Calculations on Rb substituting for Ba in BaSr2SnN in P2/m (1 in 6) with HSE yield a density of electronic states g(E) within roughly 0.4 eV on either side of the Fermi level of 0.788 states/eV per atom.
With HISS, we obtain for Cr at the Mo position (CrMo) (site 1 of 2) in Mo2S8TiW in P3m1 (1/6 substitution) a density of electronic states g(E) within roughly 0.4 eV on either side of the Fermi level of 0.071 states/eV per atom.
Calculations on Br at the Te position (BrTe) in BTeZr2 in P6_3/mmc (25% Br doping) with r2SCAN+SOC yield a density of electronic states g(E) within roughly 0.4 eV on either side of the Fermi level of 0.392 states/eV per atom.
With HSE, we obtain for a neutral Al-site vacancy (VAl) in AlB4Mn3 in Pmmm (32-atom supercell) a density of electronic states g(E) within roughly 0.4 eV on either side of the Fermi level of 0.228 states/eV per atom, a degree of spin polarisation around EF of -26.90 %, a net spin magnetic moment per cell of 31.86 Bohr magnetons and a highest spin moment of any atom of 2.861 Bohr magnetons.
With rev-vdW-DF2, we obtain for a neutral In-site vacancy (VIn) in Ge2InSr5 in Fmmm (32-atom supercell) a density of electronic states g(E) within roughly 0.4 eV on either side of the Fermi level of 0.681 states/eV per atom.
Calculations on Ni5SiTi in P4/mmm with GGA-PBEsol yield a density of electronic states g(E) within roughly 0.4 eV on either side of the Fermi level of 0.375 states/eV per atom.
With HSE, we obtain for Co substituting for Pt (10-fold site) in MoPt2Si3 in Pmc21 (1 in 8) a density of electronic states g(E) within roughly 0.4 eV on either side of the Fermi level of 0.146 states/eV per atom.
Calculations on Au at the Ni position (AuNi) in Al4CoIr2Ni in P4/mmm (1/4 substitution) with BLYP yield a density of electronic states g(E) within roughly 0.4 eV on either side of the Fermi level of 0.401 states/eV per atom, a degree of spin polarisation around EF of 5.87 %, a net spin magnetic moment per cell of 2.087 Bohr magnetons and a highest spin moment of any atom of 0.559 Bohr magnetons.